Simulation summary

Na$_2$YBiSe$_4$ (P2/m) (lattice parameters set to Na$_2$AcBiSe$_4$ values) was studied in SOGGA11, where its minimum optical phonon frequency ω$_{min}$ at the Γ point (imaginary modes negative) equals 53.64 cm-1.
Within SevenNet-l3i5 (machine-learned potential), Hf$_2$Si (dihafnium silicide) (I4/mcm) is found to have a minimum optical phonon frequency ω$_{min}$ at the Γ point (imaginary modes negative) of 63.59 cm-1.
scheelite-type zirconium germanate ((001) biaxial strain, ε = +1.5%) was studied in r2SCAN meta-GGA, where its minimum optical phonon frequency ω$_{min}$ at the Γ point (imaginary modes negative) equals 170.4 cm-1.
NbW$_3$ (Immm) (external pressure of 6 GPa) was studied in HSE06 hybrid DFT, where its minimum optical phonon frequency ω$_{min}$ at the Γ point (imaginary modes negative) equals 163.3 cm-1.
Ga$_3$AlBP$_5$ (R3m) (-2.25% [11-20] uniaxial strain, lateral dimensions fixed) was studied in r2SCAN meta-GGA, where its minimum optical phonon frequency ω$_{min}$ at the Γ point (imaginary modes negative) equals 64.02 cm-1.
Within r2SCAN meta-GGA, ordered Mg$_{0.4}$Hg$_{0.6}$Se$_{0.6}$Te$_{0.4}$ (R3m) ((0001) biaxial strain, ε$_∥$ = +3%, ε$_⊥$ = 0) is found to have a minimum optical phonon frequency ω$_{min}$ at the Γ point (imaginary modes negative) of 17.77 cm-1.
Within rVV10, 1T-titanium disulfide (P-3m1) ([11-20]–[1-100] shear strain: +1.12%) is found to have a minimum optical phonon frequency ω$_{min}$ at the Γ point (imaginary modes negative) of 104.8 cm-1.
Within r2SCAN meta-GGA, Au$_2$Cu$_3$ (I4/mmm) (external pressure of 6 GPa) is found to have a minimum optical phonon frequency ω$_{min}$ at the Γ point (imaginary modes negative) of 85.66 cm-1.